We ran PBEsol on SrMnTeO₆ (space group P312) and found that its harmonic mean of the directional hole effective masses is 3.685 m0, its arithmetic mean of the Voigt and Reuss shear moduli is 50.52 GPa, its Young's modulus (Voigt–Reuss–Hill average) is 130.8 GPa, its c11 is 231.8 GPa, its c12 is 104.4 GPa and its c13 is 58.15 GPa.
We ran r²SCAN+rVV10 on SnZrTiSe6 (space group Cm) (remark: doubtful: the gap is so narrow that the bands may be inverted) and found that its harmonic mean of the directional hole effective masses is 0.552 m0.